First-principles data

Within r2SCAN, the (02-21) surface of Hf3Ta3Bi2 (R32) is found to have a work function of 3.71 eV.

The (110) surface of NaBiSn2Te4 (sodium bismuth tin telluride) (P4/mmm, No. 123) was studied in r2SCAN+rVV10, where its work function equals 4.34 eV.